| compound | symmetry | functional | distance from titanium to the closest atom in its first coordination shell [Å] | distance from Ti to its farthest first-shell neighbor [Å] |
|---|---|---|---|---|
| monoclinic Ti5CN4 | C2/m | DFT-PBEsol | 2.088 | 2.133 |